Simulation summary

freestanding HfO₂ membrane with (100) faces and 2 cation layers, derived from the polar oIII polymorph (Pca2_1), polar axis c, in-plane lattice relaxed, with areas as cut, bare
functional: HSE06 on r2SCAN+rVV10 geometries
remark: not checked against measurements; the film left that phase as it relaxed, and what it became depends on the search; the k-mesh can miss a band edge
ionisation energy I (mean of top and bottom faces): 9.54 eV
electron affinity E_vac − E_C (avg. of both sides): 2.75 eV
calculated VBM–CBM gap (counting any surface states): 6.8 eV

freestanding Hf₀.₅Zr₀.₅O₂ membrane with (001) faces and 6 cation layers, derived from the polar oIII polymorph (Pca2_1), polar axis c, Hf and Zr in alternate planes, with 3 H2O taken up on each face per 26 Å² cell, faces named by its polarization as cut
functional: one-shot HSE06 on r2SCAN+rVV10 orbitals and geometries
remark: not checked against measurements; the film left that phase as it relaxed, and what it became depends on the search; some molecules are loosely bound and turn easily; sensitive to the arrangement of H; the k-mesh can miss a band edge
ionisation energy E_I on the P+ side: 6.99 eV
ionization energy of the negative polar surface: 6.70 eV
EA (positive polar face): 0.91 eV
electron affinity of the negative polar surface: 0.61 eV
calculated VBM–CBM gap (counting any surface states): 6.1 eV